1. Na10Sn12Sr (space group No. 217), In atom occupying a Sn lattice site (InSn), sublattice concentration 1/24: hybrid DFT (HSE06) (remark: doubtful) substitution energy E_sub 0.83 eV
2. CaInZn (space group No. 62), Ga atom occupying an In lattice site (GaIn), sublattice concentration 1/8: r2SCAN+D3(BJ) substitution energy E_sub 0.02 eV
3. Cr2O6SnZn (space group No. 146), N atom occupying an O lattice site (NO) (site 2 of 2), sublattice concentration 1/24: hybrid DFT (HSE06) (remark: doubtful: it includes the strain energy of another functional's geometry) substitution energy E_sub 4.59 eV
4. LaVO3 (space group Pnma), P substituting for O (5-fold site), 1 in 24: DFT (r2SCAN) (remark: not the ground state) substitution energy E_sub 6.43 eV
5. chalcopyrite N2SnZn (space group No. 122), Se atom occupying a N lattice site (SeN), sublattice concentration 1/16: DFT (r2SCAN) substitution energy E_sub 1.15 eV
6. CuAu-type IrNb, Mo atom occupying a Nb lattice site (MoNb), sublattice concentration 1/16: hybrid DFT (HSE06) substitution energy E_sub 0.10 eV
7. CoCrO4 (space group No. 15), Nb atom occupying a Cr lattice site (NbCr), sublattice concentration 1/6: hybrid DFT (HSE06) (remark: doubtful: the cell isn't fully relaxed) substitution energy E_sub -2.32 eV
8. Co2Si3V (space group No. 160), Fe atom occupying a Co lattice site (Fe_Co) (next to 5 Si and 3 V), sublattice concentration 1/8: AM05 (remark: doubtful: it includes the strain energy of another functional's geometry) substitution energy E_sub 0.44 eV
9. AgCo4Hf (space group No. 216), Pb atom occupying an Ag lattice site (PbAg), sublattice concentration 1/4: r2SCAN+rVV10 substitution energy E_sub 0.27 eV
10. GeSiO4 (space group Cmmm), As substituting for O (next to 2 Ge and 1 Si), 1 in 32: SevenNet-0+D3(BJ) (machine-learned potential) substitution energy E_sub 9.04 eV
11. Nb2Se6Ti, Cl atom occupying a Se lattice site (ClSe) (next to 1 Nb and 2 Ti) in a sheet, sublattice concentration 1/18: vdW-DF-C09 (remark: doubtful: it includes the strain energy of another functional's geometry) substitution energy E_sub -1.54 eV
12. Al3As2In3P4 (space group No. 156), Si atom occupying a P lattice site (SiP) (site 4 of 4), sublattice concentration 1/12: r2SCAN+D3(BJ) (remark: doubtful: it includes the strain energy of another functional's geometry) substitution energy E_sub 2.22 eV
13. Si3Y (space group No. 139), Sc atom occupying an Y lattice site (ScY) (17-fold site), sublattice concentration 1/8: DFT (r2SCAN) substitution energy E_sub 0.54 eV
14. ilmenite-type ZnSnO3 (space group R-3), Ag substituting for Sn, 1 in 8: vdW-DF-C09 (remark: doubtful: it includes the strain energy of another functional's geometry) substitution energy E_sub 5.87 eV
15. CaSnSr2Te4 (space group No. 10), Al atom occupying a Sn lattice site (AlSn), sublattice concentration 1/4: vdW-DF (remark: doubtful: it includes the strain energy of another functional's geometry) substitution energy E_sub 0.79 eV
16. Rb2CaThSe4 (space group P2/m), Ce substituting for Th, 1 in 4: DFT (r2SCAN) substitution energy E_sub 0.65 eV
17. GeSc4Te3 (space group No. 65), Sb atom occupying a Ge lattice site (SbGe), sublattice concentration 1/4: DFT (r2SCAN) substitution energy E_sub -0.02 eV
18. SeZr2 (space group No. 194), S atom occupying a Se lattice site (SSe), sublattice concentration 1/8: DFT-LDA (remark: doubtful: it includes the strain energy of another functional's geometry) substitution energy E_sub -0.76 eV
19. As3Cd2CsMg2 (space group No. 47), Hg atom occupying a Cd lattice site (HgCd), sublattice concentration 1/8: DFT (PBEsol) substitution energy E_sub 0.30 eV
20. Hf3Te2 (space group No. 139), Pb atom occupying a Hf lattice site (PbHf) (13-fold site), sublattice concentration 1/15: OFR2 (remark: doubtful: it includes the strain energy of another functional's geometry) substitution energy E_sub 1.74 eV
21. Pd7Au (space group Fm-3m), Co substituting for Pd (next to 2 Au and 10 Pd), 1 in 28: r2SCAN+rVV10 (remark: doubtful) substitution energy E_sub -0.38 eV
22. Cd3ZnS4 (space group R3m), Hg substituting for Zn, 1 in 4: hybrid DFT (HSE06) substitution energy E_sub 1.23 eV
23. AsIn3PSb (space group No. 6), Te atom occupying an As lattice site (TeAs) (site 1 of 2), sublattice concentration 1/4: hybrid DFT (HSE06) (remark: doubtful: it includes the strain energy of another functional's geometry) substitution energy E_sub 0.59 eV
24. ordered Hg0.5Zn0.5Se (space group P-4m2), substitutional B impurity at the Zn site, 1 in every 8 substituted: r2SCAN+SOC (remark: doubtful: it includes the strain energy of another functional's geometry) substitution energy E_sub 3.18 eV
25. AlBAs2 (space group P-4m2), P substituting for As (next to 2 Al and 2 B), 1 in 16: MACE-MPA-0 (machine-learned potential) substitution energy E_sub -0.42 eV
26. Al4Ga3N7 (space group No. 12), Ge atom occupying an Al lattice site (GeAl) (site 2 of 2), sublattice concentration 1/16: DFT (r2SCAN) substitution energy E_sub 5.41 eV
27. 6H-SZn, Te atom occupying a Zn lattice site (TeZn) (site 2 of 3), sublattice concentration 1/24: r2SCAN+D3(BJ)-ATM substitution energy E_sub 4.38 eV
28. AlGa4La2Pt3 (space group No. 115), Ba atom occupying a La lattice site (BaLa), sublattice concentration 1/8: hybrid DFT (HSE06) substitution energy E_sub 1.37 eV
29. In7GaP8 (space group Cm), As substituting for P (site 5 of 8), 1 in 16: SevenNet-l3i5 (machine-learned potential) substitution energy E_sub -0.07 eV
30. ordered InTe0.5Se0.25S0.25 (space group No. 160), Sb atom occupying a Te lattice site (SbTe) (site 1 of 2), sublattice concentration 1/8: optPBE-vdW substitution energy E_sub 1.25 eV
31. ordered Cd0.25Hg0.5Zn0.25S (space group No. 121), Cu atom occupying a Zn lattice site (CuZn), sublattice concentration 1/4: DFT (r2SCAN) substitution energy E_sub 1.82 eV
32. B4Cr (space group No. 71), P atom occupying a B lattice site (PB), sublattice concentration 1/24: r2SCAN-L (remark: doubtful: it includes the strain energy of another functional's geometry) substitution energy E_sub 1.75 eV